DFT results

compound & system & theory & remark & result \\
\hline
fluorinated α-Al2O3(0001), with 15.3 F per nm² & ligand transfer F* + AlCl(CH3)2 → CH3* + AlFCl(CH3), which hands CH3 to a top Al atom (originally bonded to 3 O and 3 F; already with 1 CH3 in place of as many F), 1.37 nm² cell & rev-vdW-DF2//r2SCAN+rVV10 & not checked against measurements & ΔE_ads before reaction (negative if bound) -0.39 eV; ΔE (separated reactants → separated products, most stable surface structure found) 1.20 eV \\
bare bixbyite In2O3(111) surface & ligand transfer O* + TaF5 → O-TaF4* + F*, which hands F to a top In atom (originally bonded to 5 O), 1.78 nm² surface cell & HSE06-D3(BJ)//r2SCAN+rVV10 & not checked against measurements & ΔE_ads before reaction (negative if bound) -2.85 eV \\
α-cristobalite SiO2(101) surface with 4.9 single silanol groups/nm² & reaction Ge-O-H* + SiH3(NiPr2) → Ge-O-SiH3* + HNiPr2 (next cycle's ligand exchange; following O-H* + GeCl4 → O-GeCl3* + HCl and then O-GeCl3* + H2O → O-GeCl2(OH)* + HCl and then O-GeCl2(OH)* + H2O → O-GeCl(OH)2* + HCl and then O-GeCl(OH)2* + H2O → O-Ge(OH)3* + HCl; the grafted Ge is bonded to one O of the surface), 1.63 nm² supercell & r2SCAN+rVV10 & not checked against measurements & ΔE_ads of the pre-reaction complex (negative when bound) -0.93 eV; ΔE from infinitely separated reactants to infinitely separated products -0.48 eV; reaction energy from separated reactants to separated products at the most favorable site found -0.74 eV; energy of the adsorbed products relative to the separated reactants, prior to desorption -1.15 eV; energy cost of releasing the product molecule from the surface into the gas phase 0.67 eV \\
β-Si3N4(0001) with 6.0 NH2 and 6.0 NH per nm² & reaction N-Si(SiCl3)Cl2* + N2H4 → N-Si(SiCl3)Cl(NHNH2)* + HCl (co-reactant's ligand exchange; following N-H* + Si2Cl6 → N-Si(SiCl3)Cl2* + HCl; the grafted Si is bonded to one NH of the surface; SiCl3 = trichlorosilyl), 1.50 nm² cell & r2SCAN+rVV10 & not checked against measurements & adsorption energy of the reactant before it reacts (negative values mean binding) -0.82 eV; reaction energy after desorption of the gaseous product, relative to the separated reactants 0.35 eV; reaction energy at the most stable site found, from separated reactants to separated products 0.15 eV; ΔE_rxn from the separated reactants to the adsorbed products, prior to desorption -0.70 eV; E_des (product) 1.05 eV \\
non-crystalline InGaZnO4 bearing 6.9 surface OH groups per nm² & reaction O-InEt2* + H2O → O-InEt(OH)* + C2H6 (co-reactant's ligand exchange; following O-H* + InEt3 → O-InEt2* + C2H6; the grafted In is bonded to two O of the surface), 1.16 nm² supercell & rev-vdW-DF2//r2SCAN+rVV10 & not checked against measurements; one patch of a glass that a learned potential made & ΔE_ads of the pre-reaction complex (negative when bound) -0.79 eV; reaction energy from separated reactants to separated products at the most favorable site found -1.09 eV \\
Ge(110):F (1 F per top Ge) & etch step (*Ge)(*GeF)GeF2 + HCl(g) → (*Ge)GeClF2 + *GeHF (HCl breaking the Ge-Ge chain bond; once the site has reacted with 1 F2), 1.36 nm² surface cell & HSE06-D3(BJ)//r2SCAN+rVV10 & not checked against measurements & ΔE_ads prior to reaction (< 0 when bound) -0.33 eV; energy of the product state with respect to the non-interacting reactants -0.21 eV; reaction energy ΔE at the best site identified (product minus isolated reactants) -0.29 eV \\
monolayer MoS2, with one top S in 16 missing & reaction ZnEt2 → ZnEt* + Et* (dissociative adsorption), 1.40 nm² surface cell & RPBE//r2SCAN+rVV10 & not checked against measurements & adsorption energy of the reactant before it reacts (negative values mean binding) 0.37 eV; ΔE_rxn from the separated reactants to the product, at the most favourable site found 2.09 eV \\
bare wurtzite ZnO(10-10) & reaction ZrCp(NMe2)3 → Zr(C5H5)(NMe2)2* + NMe2* (dissociative adsorption), 1.34 nm² cell & RPBE//r2SCAN+rVV10 & not checked against measurements & adsorption energy of the reactant before it reacts (negative values mean binding) -0.01 eV; overall reaction energy, from the separated reactants to the product 0.26 eV; ΔE_rxn from the separated reactants to the product, at the most favourable site found -0.81 eV \\